Computed values

tetragonal Al3AgAs2Se2 (No. 115) | WC | volume 24 Å³/atom